## 2H-tungsten disulfide, Au on the W site
r2SCAN+rVV10 with HSE06 band edges results
remark: a charge may not be stable; a lower state may be missing
lowest stable charge: -2 e

## 4H-silicon carbide in #186, Gd on the C site, at the 2a Wyckoff position with 4 Si nearest neighbours, average distance 1.89 Å
r2SCAN with HSE06 band edges results
remark: a further charge may be stable; this method missed its lab check
lowest stable charge: -1 e

## tetragonal zirconium dioxide, Pt on the Zr site
r2SCAN with HSE06 band edges results
remark: a further charge may be stable
lowest stable charge: -4 e

## molybdenite (molybdenum disulphide) in #194, Co at an interstitial site
HSE06 hybrid DFT results
remark: a lower state may be missing; a charge may not be stable; this method missed its lab check
lowest stable charge: -1 e

## HZO in #4, W on the Zr site, chemically ordered alloy
HSE06 hybrid DFT results
remark: a charge may not be stable; the carriers may be the host's own; a further charge may be stable
lowest stable charge: -4 e

## rhombohedral perovskite LAO, Pt at an interstitial site
DD-RSH-CAM results
remark: a lower state may be missing; a further charge may be stable; this method missed its lab check
lowest stable charge: 0.00 e

## anatase titanium dioxide, Pt at an interstitial site
r2SCAN with HSE06 band edges results
remark: a lower state may be missing; a further charge may be stable
lowest stable charge: 2 e

## ScAl7N8 in #8, Cr on the Al site, alloy with ordered site occupancy, 2a crystallographic site with 4 adjacent nitrogen atoms, 1.91 Å away on average
DD-RSH-CAM results
remark: this method missed its lab check
lowest stable charge: -2 e

## alpha-AlF3 in R-3c, Cl on F's site
HSE06 hybrid DFT results
lowest stable charge: 0.00 e

## wurtzite AlN in P63mc, Nb on Al's site
DD-RSH-CAM results
remark: a charge may not be stable
lowest stable charge: -2 e

## 2H-tungsten diselenide, Ca on the W site
DD-RSH-CAM results
remark: a charge may not be stable; a further charge may be stable
lowest stable charge: -2 e

## α-silicon nitride, Re on the Si site, Wyckoff position 6c, coordinated by 4 N at an average distance of 1.74 Å
r2SCAN with HSE06 band edges results
remark: the carriers may be the host's own; a charge may not be stable
lowest stable charge: -4 e

## cubic Y2O3 in Ia-3, interstitial Ag
HSE06 hybrid DFT results
remark: a lower state may be missing; the guest may have taken a host atom's site; the carriers may be the host's own; a further charge may be stable; this method missed its lab check
lowest stable charge: -1 e

## cristobalite-like germanium diselenide in #122, B at an interstitial site
r2SCAN+rVV10 with HSE06 band edges results
remark: a lower state may be missing
lowest stable charge: -1 e

## HfO2 in Pca21, Nb on Hf's site
HSE06 hybrid DFT results
remark: the carriers may be the host's own; a charge may not be stable; a further charge may be stable; this method missed its lab check
lowest stable charge: -5 e

## YAG (YAG) in #230, Zr on the Al site, at the 16a Wyckoff position with 6 O nearest neighbours, average distance 1.92 Å
HSE06 hybrid DFT results
remark: a lower state may be missing; the carriers may be the host's own; a charge may not be stable; a further charge may be stable; this method missed its lab check
lowest stable charge: -1 e